Calculations on BaEuV2O6 (P4/mmm) with GGA-PBEsol yield a density ρ of 7.056 g/cm³, an avg. NN distance r$_{NN}$ of 2.082 Å, a unit cell dimension a of 5.464 Å, a unit-cell parameter c of 3.840 Å and an average distance from the V site to its 6 nearest neighbors of 1.929 Å.

Calculations on SrAl$_{2}$PbO$_{6}$ (R32) with GGA-PBEsol yield a density ρ of 6.965 g/cm³, an avg. NN distance r$_{NN}$ of 1.979 Å, a unit cell dimension a of 5.309 Å, a unit-cell parameter c of 13.03 Å and an average distance from the Pb site to its 3 nearest neighbors of 2.180 Å.

With r²SCAN, we obtain for Ti$_{5}$SiC$_{6}$ (P31m) a density ρ of 4.012 g/cm³, an avg. NN distance r$_{NN}$ of 2.004 Å, a unit cell dimension a of 6.129 Å, a unit-cell parameter c of 4.320 Å and an average distance from the Ti site to its 4 nearest neighbors of 2.081 Å.

Calculations on rock-salt PbTe (uniaxially strained by +1.2% along [001]) with GGA-PBEsol yield a density ρ of 8.275 g/cm³, an avg. NN distance r$_{NN}$ of 3.213 Å, a shortest bond length from Pb to its first coordination sphere of 3.213 Å, a longest Pb bond length in the first coordination shell of 3.253 Å and a mean strain normal to the load axis of -0.041 %. Measurements on unstrained PbTe (NaCl-type, Fm-3m) find a density of 8.219 g/cm³.